Calculated properties

r²SCAN gives triclinic AcO8RbS2 (P-1) a mean Bader charge (Rb) of 0.90 e, a mean Bader charge (Ac) of 2.48 e, a mean Bader charge (S) of 4.08 e and a mean Bader charge (O) of -1.44 e.
r²SCAN gives tetragonal Al4Cu3NiY2 (P-4m2) a mean Bader charge (Y) of 1.71 e, a mean Bader charge (Ni) of -1.77 e, a mean Bader charge (Cu) of -2.10 e and a mean Bader charge (Al) of 1.17 e.
r2SCAN+rVV10 predicts that orthorhombic PaPo4Tl3 (Cmmm) has a mean Bader charge (Pa) of 1.71 e, a mean Bader charge (Tl) of 0.38 e and a mean Bader charge (Po) of -0.72 e.
r²SCAN predicts that BaLaRh2N2 (P-4m2) has a mean Bader charge (Ba) of 1.33 e, a mean Bader charge (La) of 1.74 e, a mean Bader charge (Rh) of -0.20 e and a mean Bader charge (N) of -1.33 e.
r²SCAN gives tetragonal NbPd14Sc (P4/mmm) a mean Bader charge (Sc) of 1.66 e, a mean Bader charge (Nb) of 1.57 e and a mean Bader charge (Pd) of -0.23 e.
r²SCAN gives Y3BS6 (Cmc21) a mean Bader charge (Y) of 2.04 e, a mean Bader charge (B) of 1.58 e and a mean Bader charge (S) of -1.28 e.
r²SCAN predicts that HfRhAl (Pnma) has a mean Bader charge (Hf) of 1.57 e, a mean Bader charge (Rh) of -2.97 e and a mean Bader charge (Al) of 1.41 e.
r²SCAN gives orthorhombic CsF2PuS (Cmcm) a mean Bader charge (Cs) of 0.91 e, a mean Bader charge (Pu) of 2.01 e, a mean Bader charge (S) of -1.30 e and a mean Bader charge (F) of -0.81 e.
r²SCAN gives orthorhombic C3Nb2Zr (Immm) a mean Bader charge (Zr) of 1.98 e, a mean Bader charge (Nb) of 1.85 e and a mean Bader charge (C) of -1.89 e.
r²SCAN predicts that tetragonal AlBaMg (I4/mmm) has a mean Bader charge (Ba) of 1.03 e, a mean Bader charge (Mg) of 1.19 e and a mean Bader charge (Al) of -2.21 e.
r2SCAN+rVV10 gives monoclinic CrHfSe4Tl (P2/m) a mean Bader charge (Tl) of 0.62 e, a mean Bader charge (Cr) of 1.26 e, a mean Bader charge (Hf) of 2.11 e and a mean Bader charge (Se) of -1.00 e.
r²SCAN predicts that half-Heusler GeInLi has a mean Bader charge (Li) of 0.88 e, a mean Bader charge (In) of 0.28 e and a mean Bader charge (Ge) of -1.16 e.
r2SCAN+rVV10 gives RbGdMgTe3 (Cmcm) a mean Bader charge (Rb) of 0.81 e, a mean Bader charge (Gd) of 1.77 e, a mean Bader charge (Mg) of 1.59 e and a mean Bader charge (Te) of -1.39 e.
r²SCAN predicts that trigonal CrO6PtY (P-31c) has a mean Bader charge (Y) of 2.34 e, a mean Bader charge (Pt) of 1.75 e, a mean Bader charge (Cr) of 2.14 e and a mean Bader charge (O) of -1.04 e.
r²SCAN gives orthorhombic CGaTa3 (Cmcm) a mean Bader charge (Ta) of 1.07 e, a mean Bader charge (Ga) of -1.16 e and a mean Bader charge (C) of -2.05 e.
r²SCAN predicts that cubic AsCu7 (Fm-3m) has a mean Bader charge (Cu) of 0.05 e and a mean Bader charge (As) of -0.34 e.
r²SCAN predicts that tetragonal Co5Ga4Mg (P4/mmm) has a mean Bader charge (Mg) of 1.57 e, a mean Bader charge (Co) of -0.53 e and a mean Bader charge (Ga) of 0.27 e.
r2SCAN+rVV10 gives CrNb2Te6 (P-1) a mean Bader charge (Cr) of 0.96 e, a mean Bader charge (Nb) of 1.24 e and a mean Bader charge (Te) of -0.57 e.
r²SCAN gives orthorhombic NbPd6W (Pmm2) a mean Bader charge (Nb) of 1.52 e, a mean Bader charge (W) of 1.10 e and a mean Bader charge (Pd) of -0.44 e.
r²SCAN predicts that orthorhombic Bi4CaTi3 (Fmmm) has a mean Bader charge (Ca) of 1.38 e, a mean Bader charge (Ti) of 0.94 e and a mean Bader charge (Bi) of -1.05 e.
r2SCAN+rVV10 predicts that monoclinic ClInS (P2_1/c) has a mean Bader charge (In) of 1.50 e, a mean Bader charge (S) of -0.84 e and a mean Bader charge (Cl) of -0.65 e.
r²SCAN gives tetragonal InMnRh2 (P4/mmm) a mean Bader charge (Rh) of -0.75 e, a mean Bader charge (Mn) of 0.84 e and a mean Bader charge (In) of 0.65 e.
r²SCAN predicts that tetragonal MnPd9Te2 (P4/mmm) has a mean Bader charge (Mn) of 0.95 e, a mean Bader charge (Pd) of -0.19 e and a mean Bader charge (Te) of 0.36 e.
r²SCAN gives tetragonal In3Y4Zn (P4/mmm) a mean Bader charge (Y) of 1.42 e, a mean Bader charge (Zn) of -1.42 e and a mean Bader charge (In) of -1.42 e.
r2SCAN+rVV10 predicts that wurtzite AlSb (P63mc) has a mean Bader charge (Al) of 1.81 e and a mean Bader charge (Sb) of -1.81 e.
r2SCAN+rVV10 predicts that triclinic C22H22N2O6 (P-1) has a mean Bader charge (C) of 0.30 e, a mean Bader charge (H) of 0.16 e, a mean Bader charge (O) of -1.25 e and a mean Bader charge (N) of -1.31 e.
r2SCAN+U predicts that monoclinic NbO4Ti (Cm) has a mean Bader charge (Ti) of 2.29 e, a mean Bader charge (Nb) of 2.66 e and a mean Bader charge (O) of -1.24 e.
r2SCAN+rVV10 predicts that monoclinic NTe3Y3 (P2_1/c) has a mean Bader charge (Y) of 1.91 e, a mean Bader charge (N) of -1.86 e and a mean Bader charge (Te) of -1.30 e.
r²SCAN gives orthorhombic BiIn14Mg (Amm2) a mean Bader charge (Mg) of 1.40 e, a mean Bader charge (In) of -0.05 e and a mean Bader charge (Bi) of -0.63 e.
r²SCAN predicts that monoclinic PdSi2Sr3 (P2_1/c) has a mean Bader charge (Sr) of 1.32 e, a mean Bader charge (Pd) of -1.31 e and a mean Bader charge (Si) of -1.33 e.
r2SCAN+rVV10 predicts that Ba2Ni (P63mc) has a mean Bader charge (Ba) of 0.72 e and a mean Bader charge (Ni) of -1.44 e.
r²SCAN predicts that Ti4VS8 (C2/m) has a mean Bader charge (Ti) of 1.77 e, a mean Bader charge (V) of 1.41 e and a mean Bader charge (S) of -1.06 e.